## AgCuGa2O4 (space group P-6m2), -3.6% biaxial (0001) strain at constant perpendicular cell length
DFT-HSE06 results
mean nearest-neighbour distance: 1.923 Å
minimum distance from Ga to its nearest neighbors: 1.952 Å
maximum distance from Ga to its first-shell neighbors: 1.953 Å

## Ga3Al3P2Sb4 (space group P3m1), cell parameters taken from Ga3Al3As2Sb4
DFT-r2SCAN results
mean nearest-neighbour distance: 2.544 Å
avg. NN distance at the P site (4 neighbors): 2.510 Å

## AgYO2 (space group P6_3/mmc), cell parameters taken from KYO2
DFT-r2SCAN results
mean nearest-neighbour distance: 2.425 Å
avg. NN distance at the Ag site (6 neighbors): 2.787 Å

## Ru2C (space group Pnnm), on the lattice of Co2C
DFT-r2SCAN results
mean nearest-neighbour distance: 1.876 Å
avg. NN distance at the Ru site (3 neighbors): 1.896 Å

## LaAgIn2 (space group R3m), on the lattice of SrAgIn2
DFT-r2SCAN results
mean nearest-neighbour distance: 3.018 Å
avg. NN distance at the La site (11 neighbors): 3.547 Å

## BaAl2SiSe6 (space group P1), +2.4% biaxial (010) strain at constant perpendicular cell length
DFT-HSE06 results
mean nearest-neighbour distance: 2.438 Å
minimum distance from Ba to its nearest neighbors: 3.472 Å
maximum distance from Ba to its first-shell neighbors: 4.148 Å

## In4Bi (space group P-3m1), uniaxial [1-100] strain of +1.6%, laterally clamped
DFT-r2SCAN results
mean nearest-neighbour distance: 3.317 Å
minimum distance from In to its nearest neighbors: 3.281 Å
maximum distance from In to its first-shell neighbors: 3.507 Å

## BaSe3 (space group P-421m), +3.6% uniaxial strain along [100], other dimensions held
DFT-r2SCAN results
mean nearest-neighbour distance: 2.638 Å
minimum distance from Se to its nearest neighbors: 2.386 Å
maximum distance from Se to its first-shell neighbors: 2.386 Å

## Ga2Se2Te (space group R3m), cell parameters taken from Sb2Se2Te
r2SCAN+rVV10 results
mean nearest-neighbour distance: 2.722 Å
avg. NN distance at the Ga site (6 neighbors): 2.810 Å

## Au3ZnAl2 (space group P4/mmm), cell parameters taken from Ni3ZnAl2
DFT-r2SCAN results
mean nearest-neighbour distance: 2.465 Å
avg. NN distance at the Au site (8 neighbors): 2.476 Å

## Ba2TiPdO6 (space group Fm-3m), cell parameters taken from Ba2ZrPdO6
DFT-r2SCAN results
mean nearest-neighbour distance: 2.199 Å
avg. NN distance at the Ti site (6 neighbors): 2.017 Å

## Ga2PSb (space group R3m), +2.4% biaxial strain in the (0001) plane, other dimensions held
DFT-r2SCAN results
mean nearest-neighbour distance: 2.482 Å
minimum distance from Sb to its nearest neighbors: 2.610 Å
maximum distance from Sb to its first-shell neighbors: 2.677 Å

## GaZn2Ge (space group R3m), cell parameters taken from GaAl2Ge
DFT-r2SCAN results
mean nearest-neighbour distance: 2.651 Å
avg. NN distance at the Zn site (7 neighbors): 2.676 Å

## Pb2Sn2SeTe3 (space group R3m), +1% biaxial (0001) strain at constant perpendicular cell length
DFT-HSE06 results
mean nearest-neighbour distance: 3.112 Å
minimum distance from Se to its nearest neighbors: 2.988 Å
maximum distance from Se to its first-shell neighbors: 3.244 Å

## Cd3SnS2Se2 (space group Cmmm), on the lattice of Pb3SnS2Se2
DFT-r2SCAN results
mean nearest-neighbour distance: 2.986 Å
avg. NN distance at the Cd site (6 neighbors): 2.999 Å

## Ti4Ru (space group I4/m), on the lattice of Zr4Ru
DFT-r2SCAN results
mean nearest-neighbour distance: 2.766 Å
avg. NN distance at the Ti site (12 neighbors): 3.129 Å

## SrCdO2 (space group R-3m), cell parameters taken from SrCaO2
DFT-r2SCAN results
mean nearest-neighbour distance: 2.468 Å
avg. NN distance at the Cd site (6 neighbors): 2.445 Å

## La3CuSnSe7 (space group P63), +2.4% biaxial strain in the (0001) plane, other dimensions held
DFT-r2SCAN results
mean nearest-neighbour distance: 2.606 Å
minimum distance from Sn to its nearest neighbors: 2.499 Å
maximum distance from Sn to its first-shell neighbors: 2.553 Å

## ScPt3Al2 (space group P4/mmm), cell parameters taken from ScIr3Al2
DFT-r2SCAN results
mean nearest-neighbour distance: 2.610 Å
avg. NN distance at the Pt site (14 neighbors): 2.835 Å

## TiAuZnAl (space group Pmmm), cell parameters taken from TiAuZnGa
DFT-r2SCAN results
mean nearest-neighbour distance: 2.759 Å
avg. NN distance at the Al site (12 neighbors): 2.808 Å

## BaCu2O2 (space group I41/amd), +3% shear strain between [100] and [001]
DFT-HSE06 results
mean nearest-neighbour distance: 1.993 Å
minimum distance from O to its nearest neighbors: 1.831 Å
maximum distance from O to its first-shell neighbors: 1.839 Å

## BaGeSb (space group P-6m2), cell parameters taken from BaGeAs
DFT-r2SCAN results
mean nearest-neighbour distance: 2.956 Å
avg. NN distance at the Sb site (3 neighbors): 2.649 Å

## SrAg2PbGe (space group Imm2), cell parameters taken from SrAg2GaGe
DFT-r2SCAN results
mean nearest-neighbour distance: 2.707 Å
avg. NN distance at the Pb site (4 neighbors): 2.733 Å

## Bi4Se3O4 (space group Amm2), -3.6% biaxial strain in the (010) plane, other dimensions held
DFT-HSE06 results
mean nearest-neighbour distance: 2.370 Å
minimum distance from O to its nearest neighbors: 2.231 Å
maximum distance from O to its first-shell neighbors: 2.359 Å

## Rb4AuHCl2 (space group P2/m), cell parameters taken from Cs4AuHCl2
DFT-HSE06 results
mean nearest-neighbour distance: 3.481 Å
avg. NN distance at the Rb site (6 neighbors): 3.523 Å

## CaTiN2 (space group R-3m), cell parameters taken from CaHfN2
DFT-r2SCAN results
mean nearest-neighbour distance: 2.280 Å
avg. NN distance at the Ti site (6 neighbors): 2.199 Å

## MgLuScIn (space group F-43m), cell parameters taken from MgLaScIn
DFT-r2SCAN results
mean nearest-neighbour distance: 3.259 Å
avg. NN distance at the Lu site (8 neighbors): 3.259 Å

## GeNbSi2C3Sn (space group Cm), on the lattice of GePbSi2C3Sn
DFT-r2SCAN results
mean nearest-neighbour distance: 2.078 Å
avg. NN distance at the Nb site (4 neighbors): 2.242 Å

## V2HfWS8 (space group Pmm2), cell parameters taken from V2TiWS8
r2SCAN+D3(BJ) results
mean nearest-neighbour distance: 2.377 Å
avg. NN distance at the Hf site (6 neighbors): 2.475 Å

## BiCuO4 (space group Cmmm), +1% biaxial (001) strain at constant perpendicular cell length
DFT-r2SCAN results
mean nearest-neighbour distance: 1.982 Å
minimum distance from O to its nearest neighbors: 1.909 Å
maximum distance from O to its first-shell neighbors: 2.383 Å

## Cs2ThAu2Se4 (space group C2/m), on the lattice of Rb2ThAu2Se4
DFT-r2SCAN results
mean nearest-neighbour distance: 2.815 Å
avg. NN distance at the Cs site (11 neighbors): 3.748 Å

## InAlN2 (space group R-3m), +3.6% biaxial (0001) strain at constant perpendicular cell length
DFT-r2SCAN results
mean nearest-neighbour distance: 2.195 Å
minimum distance from In to its nearest neighbors: 2.335 Å
maximum distance from In to its first-shell neighbors: 2.335 Å